Calculated properties

SrSc4Zn5, (110) film, about 7 Å thick (on the ordered crystal's own axes), with Ca for the outermost Sr | LDA | density of states within about 0.2 eV of the Fermi level 1.009 states/eV per atom
Zr₂O, (010)-cut slab, about 8 Å thick, with Hf for the outermost Zr | LDA | density of states within about 0.2 eV of the Fermi level 1.008 states/eV per atom
TaNbWMo (P4mm) | vdW-DF-C09 | density of states within about 0.2 eV of the Fermi level 0.624 states/eV per atom | mean Fermi velocity 7.106 10⁵ m/s
ZrSeTe (P6₃mc), freestanding sheet, 2 layers | rVV10 | density of states within about 0.2 eV of the Fermi level 0.262 states/eV per atom
TiV₂Mo, (110)-cut slab, about 9 Å thick, with Hf for the outermost Ti | HSE06 | density of states within about 0.2 eV of the Fermi level 0.988 states/eV per atom
(112̄0)-oriented AlNbC₂ surface (R3̄m), 4.7 Å film | r²SCAN | density of states within about 0.2 eV of the Fermi level 0.412 states/eV per atom
(100)-oriented beta-ZrSi surface (Cmcm), 9.3 Å film | HISS | density of states within about 0.2 eV of the Fermi level 0.548 states/eV per atom
(001)-oriented Rb₂TcBr₂I₄ surface (C2/m), 6.3 Å film | LDA | density of states within about 0.2 eV of the Fermi level 1.467 states/eV per atom
YScPd₂ (P4/mmm) | r²SCAN | density of states within about 0.2 eV of the Fermi level 0.600 states/eV per atom | mean Fermi velocity 6.216 10⁵ m/s
TiNb2C2 (C2/c), (110) surface, 13.3 Å film | r²SCAN | density of states within about 0.2 eV of the Fermi level 0.494 states/eV per atom
CaFe₂Si₂ (I4/mmm) | HSE12s | density of states within about 0.2 eV of the Fermi level 0.400 states/eV per atom | spin polarisation near the Fermi level -15.22 % | largest spin moment on one atom 3.105 μB
(110)-oriented Hf₄CuZn₃ surface (P4/mmm), 11.4 Å film | HSE06 | density of states within about 0.2 eV of the Fermi level 0.672 states/eV per atom
(100)-oriented Co₂NiB surface (I4̄), 8.4 Å film | HSE06 | density of states within about 0.2 eV of the Fermi level 0.180 states/eV per atom | spin polarisation near the Fermi level 26.90 % | largest spin moment on one atom 2.094 μB
(101)-oriented Ti₂Ru₃Al surface (P4/mmm), 8.6 Å film | LDA | density of states within about 0.2 eV of the Fermi level 0.501 states/eV per atom
(110)-oriented TiCo₂Al₂ surface (I4mm), 11.9 Å film | SOGGA | density of states within about 0.2 eV of the Fermi level 0.799 states/eV per atom
ScGeO, (100)-cut slab, about 7 Å thick (on the ordered crystal's own axes), with Lu for the outermost Sc | r²SCAN | density of states within about 0.2 eV of the Fermi level 0.268 states/eV per atom
Ti2Co3Ge (P63/mmc), (10-10) surface, 8.3 Å film | LDA | density of states within about 0.2 eV of the Fermi level 1.235 states/eV per atom
CuAu5Sn4 (I4), (110) surface, 5.9 Å film | BLYP (remark: doubtful) | density of states within about 0.2 eV of the Fermi level 0.369 states/eV per atom
(001)-oriented In₆GaBi₂ surface (C2/m), 7.9 Å film | HISS | density of states within about 0.2 eV of the Fermi level 0.366 states/eV per atom
Sc2HfCu (P4/mmm), (110) surface, 6.7 Å film | HSEsol+SOC | density of states within about 0.2 eV of the Fermi level 0.904 states/eV per atom
(010)-oriented Sc₂Pt₂Ga₃Al surface (Cm), 8.4 Å film | r²SCAN | density of states within about 0.2 eV of the Fermi level 0.430 states/eV per atom
(001)-oriented Sc₃Se₂S surface (Immm), 11.4 Å film | MS-B86bl | density of states within about 0.2 eV of the Fermi level 0.467 states/eV per atom
(110)-oriented Heusler ScPd₂Sn surface (Fm3̄m), 11.5 Å film | optB88-vdW | density of states within about 0.2 eV of the Fermi level 0.488 states/eV per atom
Nb2Ru6B (Fm-3m), (111) surface, 13.6 Å film | HSE12 | density of states within about 0.2 eV of the Fermi level 0.314 states/eV per atom